## CH on the Ni/Si-terminated NiSi(111) surface at an initial Si adatom coverage of 13.0 nm⁻², 1.16 nm² cell
rev-vdW-DF2 results
remark: this method missed its lab check on clean surfaces
formation energy (against CH4(g) and H2(g)): 1.00 eV
change in adsorption energy from the clean surface (positive if weaker): 0.06 eV

## H-passivated Si(111), reaction SiH4(g) + H* → SiH3* + H2(g) (exchange with a surface group; the molecule's Si atom gives one of its own H atoms to the leaving group, and takes the surface's) at a surface Si atom, 1.15 nm² cell
transition-state theory on rev-vdW-DF2//r2SCAN+rVV10 results
remark: not checked against measurements
log10 of the rate of crossing the barrier in s⁻¹ (from the gas at 1 Torr, per free site, 400 °C): -9.9
log10 of the rate of crossing the barrier in s⁻¹ (from the gas at 1 Torr, per free site, 600 °C): -6.2
log10 of the rate of crossing the barrier in s⁻¹ (from the gas at 1 Torr, per free site, 800 °C): -3.8
log10 of the rate of crossing the barrier in s⁻¹ (from the gas at 1 Torr, per free site, 1000 °C): -2.1

## Si–O bond cleavage in Si(OSiH3)(OH)2-OSiH3 (a cluster model of SiO2) by H2F3⁻ in aqueous solution, 3 further explicit waters, etchant at 1 mol/L, associative path
ωB97M-V/C-PCM//B3LYP-D4 results
remark: this method missed its lab check; the change with temperature is unreliable
log10 of the Eyring rate per bond in s⁻¹ (80 °C, 1 mol/L of etchant): 2.5

## Al0.75Sc0.25N, layered hexagonal, buckling suppressed by constraint, La dopant on 16.7% of cation sites, clamped to the wurtzite phase's (0001) plane at -2% biaxial strain, one quasi-random Al28Sc12La8N48 cell
LDA results
remark: not checked against measurements
lattice constant a: 3.273 Å
lattice constant c: 5.242 Å

## BCl3 on dehydrated amorphous SiO2 with strained, exposed Si and 1.4 free OH/nm², coverage 0.69 per nm², intact
ωB97M-V//r2SCAN+rVV10 results
remark: the same calculation in r2SCAN+rVV10 missed its lab check; one small patch, and a learned potential made the glass; the surface is metastable, as it has a lower form; at best metastable, as a reacted form is lower in r2SCAN+rVV10
adsorption energy (negative if bound): -0.63 eV

## Pt-site Co in free-standing 1T-PtS2 single layer
rev-vdW-DF2 results
most stable charge with Fermi level in mid gap: -1 e

## reaction Ni(EtCp)* → Ni* + (EtCp)* on Al/Ni-terminated NiAl(110)
harmonic transition-state theory on r2SCAN+rVV10//rev-vdW-DF2 results
remark: the same calculation in rev-vdW-DF2 missed its lab check on barriers
log10 of the forward rate constant in s⁻¹ (200 °C): -7.2
log10 of the forward rate constant in s⁻¹ (300 °C): -3.7
log10 of the forward rate constant in s⁻¹ (400 °C): -1.2
log10 of the backward rate constant in s⁻¹ (300 °C, per site at unit coverages): 9.7

## gaseous Ta(O)H, name: hydridooxotantalum
binary-encounter-Bethe (BEB) theory on Hartree-Fock orbitals with an ωB97M-V threshold results
remark: not checked against measurements; Hartree-Fock's electronic state may differ from DFT's; a ground state's spin is unsure
peak total electron-impact ionization cross section: 6.91 Å²
electron energy at the peak of the ionization cross section: 70 eV